[rev-vdW-DF2] isolated Ga atom on H–Si(111) with one H bonded to every outermost Si atom (remark: the same calculation in r2SCAN+rVV10 missed its lab check on barriers): adatom migration barrier for hopping in the most favourable direction = 0.085 eV
[r²SCAN+rVV10] Si₂₈B₆P₄O₇₅ model of BPSG with three B and two P for every 14 Si, reaction P-O + HBr → P-Br + H-O of one molecule with one P-O bond, at one 1.58 Å bond picked for a low transition state and for a low product, with the attacked P bonded to 4 O, and the leaving O to 1 P and 1 Si at an angle of 137° to the bond (remark: the glass is a bond-switching model): ZPVE contribution to the reactant-complex energy (w.r.t. the infinitely separated molecule and glass) = 0.05 eV, ΔE_ZPE for the reaction (starting from the free gas and the empty glass) = 0.15 eV
[DFT-HSE06] three-coordinate Ge site (all three neighbors Si) close to the interface in SiO₂-covered unstrained Si₀.₇₅Ge₀.₂₅(001), 0.5 Å into the Si0.75Ge0.25 from interface 2, total charge +1, reaction: Ge-H + H on an anion → bare Ge + H2 (remark: one path at one site in one model; may include a change elsewhere in the stack; this method missed its lab check): saddle-point energy referenced to the lone neutral dangling bond, a free H₂ molecule and a hole at the Si₀.₇₅Ge₀.₂₅ VBM = 0.58 eV, energy of the reaction end point, taking the isolated charge-neutral dangling bond plus H₂(g) plus a hole at the Si₀.₇₅Ge₀.₂₅ VBM as zero = 0.30 eV
[ωB97M-V//r²SCAN+rVV10] BCl₃ on fluorinated r-GeO₂(110) with terminal and bridging F densities of 5.6 and 5.6 nm⁻², coverage 0.93 per nm², intact (remark: not checked against measurements; depends on the slab's thickness; at best metastable, as a reacted form is lower in r2SCAN+rVV10): E_slab+ads − E_slab − E_ads,free = -0.39 eV
[LAK on r²SCAN geometries] a-InGaO (In:Ga = 2:1), O atom (bonded to 2 In and 1 Ga; 3.31 Å from the defect) at interstitial H (charge -1; as a hydroxyl; nearest metals In at 2.5 Å, In at 2.6 Å, In at 2.7 Å, Ga at 2.8 Å and Ga at 3.1 Å) (remark: such values missed their lab check; a learned potential made the glass; metals trap two of the electrons, and in HSE06 such forms are almost never as stable as charge +1; includes a lasting rearrangement of the glass): ¹⁷O quadrupole coupling constant (C_Q) = 5.21 MHz
[ωB97M-V/SMD//B3LYP-D4] transition state in the aqueous cleavage of the Al-O bond of Al(OH)2(H2O)-OSi(OH)3 (a cluster model of a silicate of Al) by OH⁻, 3 further explicit waters, etchant at 1 mol/L, hydrolysis; at this point: Al-O breaks: Wiberg bond index of the Al–O bond to the leaving group = 0.17, intrinsic atomic orbital (IAO) charge on the Al center = 1.47 e, IAO charge on the leaving O = -0.88 e
[r²SCAN on HSE06 geometries] hafnon (HfO₄Si), defect pair of a F dopant on an O site and a Si-on-Hf antisite defect (F_O–Si_Hf), charge 0, spin 1/2, about C1 symmetry, nucleus: Si with 3 O at 1.70 to 1.75 Å, part of the defect and with the most spin: N↑ − N↓ in the atom's Voronoi cell = 0.630 electrons
[DFT-r2SCAN] zinc-blende GaP (space group F-43m), Ag on Ga's site, net spin 1 μB at charge -1 and 0 μB at charge -2 (remark: such values missed their lab check): PL FWHM (0 K, electron capture, initial charge -1) = 0.12 eV, luminescence band width at 0 K for capture of a hole by the defect with charge -2 = 0.11 eV
[DFT-r2SCAN] a-InGaZnO (In:Ga:Zn = 2:3:1), Ga atom (neighbours O at 1.86, 1.89, 2.01 and 2.17 Å; H at 1.62 Å; nearest metal In at 3.28 Å; 1.62 Å from the defect) at an O vacancy holding one H (charge -1; as H on metal; the missing O was bonded to 2 In and 2 Ga; nearest metals Ga at 1.8 Å, In at 2.4 Å, Ga at 2.5 Å, In at 3.1 Å and In at 3.3 Å) (remark: such values missed their lab check; a learned potential made the glass; it may ionize in a larger cell; metals trap two of the electrons, and in HSE06 such forms are almost never as stable as charge +1): C_Q(⁷¹Ga) = -22.5 MHz, quadrupolar asymmetry parameter η_Q = 0.53
[DFT-PBEsol] diffusion of Y along the (101̄1)[12̄10] symmetric tilt GB in hcp Ru (remark: the same calculation in r2SCAN missed its lab check): excess energy of Y on a substitutional site over the most favorable Y configuration there = 0.00 eV, energy of the Y–vacancy complex on Ru sites above the most stable Y configuration there = 1.17 eV
[PBE0-D3(BJ)/SMD//B3LYP-D4 with no outer waters] aqueous conversion of [Mn(HNO3)(OH)(H2O)4]²⁺ (octahedral, quintet, ligand bound by 1 O, protonated at O) to [Mn(NO3)(H2O)5]²⁺ (octahedral, quintet, ligand bound by 1 O), balanced by liquid water; ligand, in any protonation state: nitrate (remark: not checked against measurements): standard Gibbs energy difference (products − reactants) at 25 °C = -7.7 kJ mol⁻¹
[transition-state theory on r²SCAN+rVV10] non-crystalline GeSe, reaction Ge-Se + CH3OH → Ge-OCH3 + H-Se of one molecule with one Ge-Se bond, at one 2.36 Å bond picked for a low transition state, with the attacked Ge bonded to 4 Se, and the leaving Se to 2 Ge at an angle of 97° to the bond (remark: not checked against measurements; a learned potential made the glass; a higher saddle may lie on the way; no tunnelling or back reaction): log10 of the attempt frequency in s⁻¹ at 900 °C, including the zero-point energy factor = 12.8
[G0W0@ωB97X-D3(BJ)//ωB97X-D3(BJ)] gaseous [InI3]2, name: indium triiodide dimer (remark: not checked against measurements): binding energy of occupied level 14, counted from the highest, with levels of like energy grouped = 25.8 eV, binding energy of occupied level 15, counted from the highest, with levels of like energy grouped = 25.9 eV
[r²SCAN+rVV10] amorphous SiO₂ with a surface OH density of 4.1 nm⁻², band of the antisymmetric C-H stretch of CH3 bonded to C (2 modes per cell) at the reacting site after the step O-H* + SiMe3(OEt) → O-SiMe2(OEt)* + CH4, 1.5 nm² cell (remark: not checked against measurements; one small patch, and a learned potential made the glass; the product may have lower forms): IR intensity per cell with the field normal to the surface = 15 km/mol
[DD-PBE0 on HSE06 geometries] monoclinic Ga₂O₃, defect pair of a S dopant on an O site and the O vacancy (S_O–V_O), charge +1, spin 1/2, on the O site with 3 Ga at a mean 1.91 Å and the O site with 3 Ga at a mean 1.91 Å, about C1 symmetry, nucleus: S with 3 Ga at 2.19 to 2.37 Å, part of the defect, 2.78 Å from the atom with the most spin (remark: this charge is never the stable one): ³³S NQCC = 6.27 MHz, N↑ − N↓ in the atom's Voronoi cell = 0.074 electrons
[rev-vdW-DF2] the reaction Rh(hfac)(CO)2* → Rh(hfac)(CO)* + CO* on Rh(111) precovered with 7.6 O per nm², 1.57 nm² cell, hfac: hexafluoroacetylacetonate (remark: this method missed its lab check on clean surfaces' barriers; the layer rearranges into a higher form than its reference, and a lower one may exist; the layer has a lower arrangement that the search missed; the search may have missed a lower arrangement of the layer): activation energy (E_a) relative to the adsorbed reactant state = 0.52 eV
[rev-vdW-DF2 on r²SCAN+rVV10 geometries] amorphous Na2Si2O5, reaction Si-O + HF → Si-F + H-O of one molecule with one Si-O bond, at one 1.64 Å bond picked as typical, with the attacked Si bonded to 4 O, and the leaving O to 2 Si at an angle of 130° to the bond (remark: the same calculation in r2SCAN+rVV10 missed its lab check on reaction energies; a learned potential made the glass; other bonds change too; the search is unsure in glasses with a metal): net reaction energy E_rxn (reference: molecule in vacuum and empty glass matrix, negative values favorable) = 0.21 eV
[r²SCAN+rVV10] unsupported ultrathin film of rutile-phase TiO₂ (P42/mnm) consisting of 6 cation planes parallel to (100), 2×2 cell, with 1 × (3 O replaced by 2 N) on each face per 54 Å² cell (remark: not checked against measurements; the k-mesh can miss a band edge): IP (surface with the higher vacuum level) = 7.31 eV, depth of the valence band maximum below the lower of the two surface vacuum levels = 7.26 eV, electron affinity E_ea of the termination with the higher vacuum energy = 5.11 eV, electron affinity relative to the lower of the film's two vacuum levels = 5.07 eV, computed bandgap (counting any surface states) = 2.19 eV
[r²SCAN+rVV10] amorphous-phase Al₂O₃ with a clean, unfunctionalized surface, etch step CHF3(g) → CF2 (near the surface, with no covalent bond to it) + F (on 1 Al) + H (on 1 O) (CHF3 breaking its C-F bond), 1.11 nm² cell (remark: one patch of a glass that a learned potential made; other bonds change too): fluorine–carbon separation in the transition state for the bond that breaks = 1.86 Å, lower bound for the imaginary wavenumber at the transition state = 752 cm⁻¹
[r²SCAN+rVV10//rev-vdW-DF2] conversion of surface-bound Mo((CH₃)₃CN)2Cl₂ into Mo(CH₃C(CH₂)(CH₃)N)((CH₃)₃CN)Cl₂* and an adsorbed H atom on a (110) molybdenum surface with 11.4 coadsorbed Si atoms per nm², 1.75 nm² cell (remark: the same calculation in rev-vdW-DF2 missed its lab check on clean surfaces' barriers; the surface itself rearranges; the clean surface was searched harder than the layer): change in transition-state energy from the clean surface, with both energies relative to the gas = 4.11 eV
[optB88-vdW//rev-vdW-DF2] Si₃H₈* → SiH₃SiH₂SiH₂* + H* on the Si-terminated tetragonal MoSi₂(112) surface with 4.0 N(CH₃)₂/nm² preadsorbed, 1.24 nm² cell (remark: the same calculation in rev-vdW-DF2 missed its lab check on clean surfaces' barriers; it binds differently on the clean surface): change in transition-state energy from the clean surface, with both energies relative to the gas = 0.57 eV
[LAK with a full core hole on r²SCAN geometries] amorphous InGaZnO4 of low density (4.75 g/cm³), O atom (neighbours Ga at 1.77 Å (which has 4 O), Ga at 1.79 Å (4 O); 2.46 Å from the defect) at an O vacancy (charge 0; the missing O was bonded to 1 In, 2 Ga and 1 Zn; nearest metals Ga at 1.6 Å, In at 2.1 Å, Ga at 2.2 Å, Zn at 2.5 Å and Ga at 2.9 Å), 1 eV broadening, energy scale calibrated to ZnO's measured peak (remark: such values missed their lab check; a learned potential made the glass): oxygen K-edge XAS onset (0.25 Mb cross-section threshold) = 531.18 eV, O K-edge absorption centroid position in the 528–548 eV window = 538.42 eV, position of the 1st of 4 absorption peaks at the O K edge = 534.9 eV, O K-edge XAS peak position (peak 2 of 4) = 539.1 eV, photon energy at the 3rd of 4 O K-edge absorption maxima = 541.9 eV, energy of the 4th of 4 peaks in the oxygen K-edge X-ray absorption spectrum = 544.9 eV
[r²SCAN+rVV10] bilayer of H-WSeTe (Se-W-Te from the bottom) on H-WSeTe (Te-W-Se from the bottom) with its upper layer shifted 5/6 of the cell's long diagonal from AbA AcA stacking, sites lettered from the bottom, anions in capitals, AbA BaB is at 1/3 (remark: not checked against measurements): E − E(AbA BaB) = 53.64 meV per unit cell, spacing of the atomic planes bounding the van der Waals gap = 3.589 Å
[HSE06 on r²SCAN geometries] SiC (space group F-43m), interstitial Li at the Si core of the 30° Shockley partial, Burgers vector 1/6⟨112⟩, line along ⟨110⟩, glide plane (111), core structure: glide set, with its core atoms paired along the line, one defect per 12.3 Å of line (remark: not checked against measurements): stable q (core site, E_F − E_V = E_g/2) = 1 e, thermodynamically stable defect charge state in bulk, midgap Fermi level = 1 e
[DFT (LDA)] BaZrO₃ perovskite (2 Bi_Ba + 1 Ba vacancy per 8 f.u.), lowest arrangement found, stress-free, space group P4mm, pseudocubic axes a ≤ b ≤ c, single domain at 0 K and fixed strain (remark: not checked against measurements): effective k value along b over ±1 MV/cm = 30.4, P(1 MV/cm) − P(0) along b = 2.61 μC/cm², W_st (1 MV/cm, E ∥ b) = 1.29 J/cm³
[HSE06 on r²SCAN geometries] a-InGaZnO (In:Ga:Zn = 2:1:3), Ga atom (bonded to 4 O; to 5 O without the defect; 3.48 Å from the defect) at an O vacancy holding one H (charge -1; as H on metal; the missing O was bonded to 3 In and 1 Zn; nearest metals In at 2.0 Å, In at 2.1 Å, Zn at 2.4 Å, Zn at 3.2 Å and Zn at 3.2 Å) (remark: such values missed their lab check; a learned potential made the glass; it may ionize in a larger cell; metals trap two of the electrons, and in HSE06 such forms are almost never as stable as charge +1; includes a lasting rearrangement of the glass): C_Q(⁷¹Ga) = 21.0 MHz
[rev-vdW-DF2] reaction Al(CH3CH(CH2)CH3)(Cp)* → Al(Cp)* + CH3CH(CH2)CH3* on Al-terminated γ-TiAl(110) (remark: this method missed its lab check; no saddle, as the path falls straight to the products): E_max(proposed path) − E(adsorbed reactant) = 0.15 eV
[LAK ΔSCF on r²SCAN geometries] amorphous In-Zn oxide (In:Zn = 5:1), In atom (neighbours O at 2.08, 2.09, 2.12, 2.17 and 2.19 Å; nearest metal Zn at 3.26 Å; 2.47 Å from the defect) at an O vacancy (charge +2; the missing O was bonded to 3 In; nearest metals In at 2.5 Å, In at 2.6 Å, In at 2.6 Å, In at 3.4 Å and In at 3.4 Å) (remark: not checked against measurements; a learned potential made the glass; without the cell's charged background, about 0.2 eV higher per unit of positive charge): ΔBE(In 3d) relative to the In mean in the defect-free film = 0.24 eV
[LAK on r²SCAN geometries] a-InZnO (In:Zn = 1:1), Zn atom (bonded to 4 O; 3.90 Å from the defect) at an O vacancy (charge +2; the missing O was bonded to 4 In; nearest metals In at 1.7 Å, In at 2.5 Å, In at 2.7 Å, In at 2.7 Å and Zn at 3.5 Å) (remark: such values missed their lab check; a learned potential made the glass; the structure isn't a minimum in HSE06): ⁶⁷Zn NMR quadrupolar coupling parameter C_Q = 23.6 MHz
[r²SCAN+rVV10] a free-standing (110) film of 8 cation layers cut from tetragonal (P42/nmc) HfO2, indexed on a 3.6 × 3.6 × 5.2 Å cell, in-plane lattice relaxed, with areas as cut, bare (remark: not checked against measurements): distance between cation planes 7 and 8, counting from the side with the higher vacuum potential = 2.636 Å
[DFT-PBEsol] single Re atom adsorbed on monolayer 1T-HfS₂ (remark: the same calculation in r2SCAN+rVV10 missed its lab check on barriers): adatom migration barrier for hopping in the most favourable direction = 0.758 eV
[r²SCAN ΔSCF] a-InGaZnO (In:Ga:Zn = 3:1:1), In atom (neighbours O at 2.07, 2.08 and 2.09 Å; H at 1.71 Å; nearest metal Zn at 3.05 Å; 1.71 Å from the defect) at an O vacancy holding one H (charge -1; as H on metal; the missing O was bonded to 3 In and 1 Ga; nearest metals Ga at 1.6 Å, In at 1.8 Å, In at 2.3 Å, In at 2.7 Å and In at 3.4 Å) (remark: not checked against measurements; a learned potential made the glass; metals trap two of the electrons, and in HSE06 such forms are almost never as stable as charge +1; without the cell's charged background, about 0.2 eV higher per unit of positive charge): ΔBE(In 3d) relative to the In mean in the defect-free film = -0.08 eV